DFT results

formula  symmetry  system  functional  remark  result  observed
NiIr₅  Cmmm  -  SevenNet-0 (machine-learned potential)  -  modulus of rigidity (Hill average) 68.23 GPa; polycrystalline Young's modulus (Hill) 191.0 GPa; Poisson's ratio from the Hill-averaged bulk and shear moduli 0.400; longitudinal acoustic velocity (polycrystalline average) 4.506 km/s; v_t (polycrystal) 1.841 km/s; Debye temperature (elastic) 257.3 K  -
Cu2ZnGeSe4  Pmn21  +0.8% biaxial strain in the (100) plane  r2SCANh  -  computed VBM–CBM gap 0.80 eV  unstrained Cu2ZnGeSe4 (tetragonal): band gap = 1.63 eV
SnCr₂C  R3m  -  MACE-MPA-0 (machine-learned potential)  -  E_form 0.05 eV per atom  -
Ag₂PdF₅  C2/m  -  HSE06  doubtful: the k-mesh, or the interpolation on it, may be too coarse  density of states within about 0.2 eV of the Fermi energy 0.029 states/eV per atom  -
C8H6Se2  P21/c  -  rVV10  -  volume per atom 12.0 A^3/atom  -
RuO4  C2/c  at 6 GPa  GW (G0W0 from r2SCAN)  -  computed VBM–CBM gap 3.96 eV  -
Ga₃Al₃Ag₂Fe  P-62m  -  MS-B86bl  -  density of states within about 0.2 eV of the Fermi energy 0.569 states/eV per atom  -
VNbTa₂C₃  Cm  -  r2SCAN  -  density of states within about 0.2 eV of the Fermi energy 0.428 states/eV per atom  -